formula	case	functional	remark	result
gas-phase reaction Al(SiH3)Cl2 → Al(SiH3)Cl + Cl	-	a collision-limit estimate on CCSD(T)//PBE0-D3(BJ)	not checked against measurements	log10 of an upper bound on the high-pressure rate constant in s⁻¹ at 200 °C -36.2; log10 of an upper bound on the high-pressure rate constant in s⁻¹ at 300 °C -26.9; log10 of an upper bound on the high-pressure rate constant in s⁻¹ at 400 °C -20.4
gas-phase reaction [Zn(SiH3)2]2 → 2 Zn(SiH3)2	-	a collision-limit estimate on CCSD(T)//PBE0-D3(BJ)	not checked against measurements; at the collision or kT/h limit	log10 of an upper bound on the high-pressure rate constant in s⁻¹ at 300 °C 13.1
the gas-phase reaction Mg(C5Me5)2 → Mg(C5Me5) + C5Me5	-	a collision-limit estimate on PBE0-D3(BJ)	not checked against measurements	log10 of an upper bound on the high-pressure rate constant in s⁻¹ at 200 °C -12.9; log10 of an upper bound on the high-pressure rate constant in s⁻¹ at 300 °C -7.0; log10 of an upper bound on the high-pressure rate constant in s⁻¹ at 400 °C -2.9
the gas-phase reaction Ru(CO)4(PF3) → Ru(CO)4 + PF3	-	a collision-limit estimate on CCSD(T)//PBE0-D3(BJ)	not checked against measurements	log10 of an upper bound on the high-pressure rate constant in s⁻¹ at 200 °C 3.4; log10 of an upper bound on the high-pressure rate constant in s⁻¹ at 300 °C 6.1; log10 of an upper bound on the high-pressure rate constant in s⁻¹ at 400 °C 8.0
gas-phase reaction Ti(iPr)(OMe)3 → Ti(OMe)3 + iPr	-	a collision-limit estimate on r2SCAN-D4//PBE0-D3(BJ)	not checked against measurements	log10 of an upper bound on the high-pressure rate constant in s⁻¹ at 200 °C -2.5; log10 of an upper bound on the high-pressure rate constant in s⁻¹ at 300 °C 1.5; log10 of an upper bound on the high-pressure rate constant in s⁻¹ at 400 °C 4.3
gas-phase reaction Cu(acac) → Cu + acac	acac: acetylacetonato	a collision-limit estimate on CCSD(T)//PBE0-D3(BJ)	not checked against measurements; the program warned about an electronic state	log10 of an upper bound on the high-pressure rate constant in s⁻¹ at 200 °C -21.4; log10 of an upper bound on the high-pressure rate constant in s⁻¹ at 300 °C -14.6; log10 of an upper bound on the high-pressure rate constant in s⁻¹ at 400 °C -9.8
gas-phase reaction InMe2(GeH3) → InMe2 + GeH3	-	a collision-limit estimate on PBE0-D3(BJ)	not checked against measurements	log10 of an upper bound on the high-pressure rate constant in s⁻¹ at 200 °C -10.0; log10 of an upper bound on the high-pressure rate constant in s⁻¹ at 300 °C -5.2; log10 of an upper bound on the high-pressure rate constant in s⁻¹ at 400 °C -1.8
gas-phase reaction Cr(CO)5(CNMe) → Cr(CO)4(CNMe) + CO	CNMe: methyl isocyanide	a collision-limit estimate on ωB97M-V//PBE0-D3(BJ)	not checked against measurements	log10 of an upper bound on the high-pressure rate constant in s⁻¹ at 200 °C 1.1; log10 of an upper bound on the high-pressure rate constant in s⁻¹ at 300 °C 4.2; log10 of an upper bound on the high-pressure rate constant in s⁻¹ at 400 °C 6.3
gas-phase reaction LaCp2(iPr) → LaCp2 + iPr	-	a collision-limit estimate on ωB97M(2)//PBE0-D3(BJ)	not checked against measurements	log10 of an upper bound on the high-pressure rate constant in s⁻¹ at 200 °C -5.4; log10 of an upper bound on the high-pressure rate constant in s⁻¹ at 300 °C -0.8; log10 of an upper bound on the high-pressure rate constant in s⁻¹ at 400 °C 2.4
the gas-phase reaction Cu(dmamp) → Cu + dmamp	dmamp: 1-dimethylamino-2-methyl-2-propoxo	a collision-limit estimate on CCSD(T)//PBE0-D3(BJ)	not checked against measurements; the program warned about an electronic state	log10 of an upper bound on the high-pressure rate constant in s⁻¹ at 200 °C -20.9; log10 of an upper bound on the high-pressure rate constant in s⁻¹ at 300 °C -14.3; log10 of an upper bound on the high-pressure rate constant in s⁻¹ at 400 °C -9.6
gas-phase reaction TiBr(OMe)3 → Ti(OMe)3 + Br	-	a collision-limit estimate on PBE0-D3(BJ)	not checked against measurements	log10 of an upper bound on the high-pressure rate constant in s⁻¹ at 200 °C -21.0; log10 of an upper bound on the high-pressure rate constant in s⁻¹ at 300 °C -14.2; log10 of an upper bound on the high-pressure rate constant in s⁻¹ at 400 °C -9.5
the gas-phase reaction Pd(PF3)4 → Pd(PF3)3 + PF3	-	a collision-limit estimate on CCSD(T)//PBE0-D3(BJ)	not checked against measurements	log10 of an upper bound on the high-pressure rate constant in s⁻¹ at 200 °C 10.4; log10 of an upper bound on the high-pressure rate constant in s⁻¹ at 300 °C 12.1
gas-phase reaction HfI(OMe)3 → Hf(OMe)3 + I	-	a collision-limit estimate on r2SCAN-D4//PBE0-D3(BJ)	not checked against measurements	log10 of an upper bound on the high-pressure rate constant in s⁻¹ at 200 °C -22.9; log10 of an upper bound on the high-pressure rate constant in s⁻¹ at 300 °C -15.8; log10 of an upper bound on the high-pressure rate constant in s⁻¹ at 400 °C -10.8
gas-phase reaction Ti(SiMe3)(OMe)3 → Ti(OMe)3 + SiMe3	-	a collision-limit estimate on r2SCAN-D4//PBE0-D3(BJ)	not checked against measurements	log10 of an upper bound on the high-pressure rate constant in s⁻¹ at 200 °C -1.8; log10 of an upper bound on the high-pressure rate constant in s⁻¹ at 300 °C 2.0; log10 of an upper bound on the high-pressure rate constant in s⁻¹ at 400 °C 4.7
the gas-phase reaction Ge(C5Me5)2 → Ge(C5Me5) + C5Me5	-	a collision-limit estimate on ωB97M(2)//PBE0-D3(BJ)	not checked against measurements	log10 of an upper bound on the high-pressure rate constant in s⁻¹ at 200 °C -9.1; log10 of an upper bound on the high-pressure rate constant in s⁻¹ at 300 °C -4.0; log10 of an upper bound on the high-pressure rate constant in s⁻¹ at 400 °C -0.5
gas-phase reaction Ru(CO)4(thf) → Ru(CO)4 + THF	thf: tetrahydrofuran	a collision-limit estimate on r2SCAN-D4//PBE0-D3(BJ)	not checked against measurements	log10 of an upper bound on the high-pressure rate constant in s⁻¹ at 200 °C 11.5; log10 of an upper bound on the high-pressure rate constant in s⁻¹ at 300 °C 12.7